Simulation summary

formula; space group; method; remark; formation energy from the elements [eV/atom]
HfTi2VSe8; P2/m; r2SCAN meta-GGA; doubtful: it includes the strain energy of another functional's geometry; -1.22
AgAuGa2Se4; #82; WC; doubtful: it includes the strain energy of another functional's geometry; -0.35
ErSnGe; #63; DFT (PBEsol); -; -0.64
Mg2IrSi2; #127; WC; doubtful: it includes the strain energy of another functional's geometry; -0.49